Simulation summary

With HSE06, we obtain for an yttrium atom occupying an aluminum lattice site (YAl) in alpha-AlF3 an emission FWHM at 300 K for electron capture in charge state +1 of 1.06 eV.
Calculations on Hf(NO3)4 adsorbed on amorphous TiO2 surface bearing 4.1 OH groups per nm² (1.46 nm² cell, gas at 10 Pa) with transition-state theory on rev-vdW-DF2//r²SCAN+rVV10 (remark: not checked against measurements; one patch of a glass that a learned potential made) yield a log10(θ) at adsorption-desorption equilibrium for the intact molecule, 250 °C, reactions ignored of -3.4.
Calculations on the oxygen–oxygen complex (O_i–O_i) in alpha-quartz SiO2 (charge -2, atom: O with 1 O at 1.48 Å and 1 Si at 1.76 Å, part of the defect) with r²SCAN yield an O Bader charge q (ground state) of -0.83 e and a change in O Bader charge relative to the perfect crystal of 0.79 e.
Calculations on non-resonant production of the fragment ion pair Fe⁺ + OH⁻ by electron impact on gaseous Fe(OH) with CCSD(T)//ωB97X-D3(BJ) (remark: not checked against measurements; a ground state's spin is unsure) yield a thermochemical threshold at 0 K of 9.56 eV.